DFT results

## hexagonal CoCu(11-20) (P-6m2, no. 187), slab thickness = 7.4 Å
DFT (PBEsol) results
surface energy per unit area: 2.36 J m⁻²

## wurtzite SiC(10-10), 8.0 Å film with H-terminated surfaces
DFT-LDA results
CBM depth below vacuum: 2.30 eV